Computed values

Bi2Si6O15 (space group P63/m)
functional: r²SCAN
volume: 14 Å^3/atom

SmPd2Pb(110) (space group Fm-3m, cubic)
functional: learned potential, on a structure that it relaxed and DFT didn't
ΔE_ads of C* (MLFF energy, MLFF-optimised geometry): 2.97 eV
energy of adsorption of CH3 from a machine-learning force field (MLFF) at the MLFF-relaxed geometry: 0.56 eV
adsorption energy difference E_ads(C) − E_ads(CH3) from MLIP relaxations: 2.42 eV

3R-silver cobaltite
functional: r2SCAN+rVV10
magnetic moment per atom: 0.0 μB per atom

Ti4Sn3C2 (space group P-6m2, hexagonal)
functional: r²SCAN
D_calc: 6.56 g/cc
formation energy with respect to competing phases: 45 meV atom⁻¹
cohesive energy: 5.53 eV atom⁻¹
DOS at the Fermi level: 0.35 per eV per atom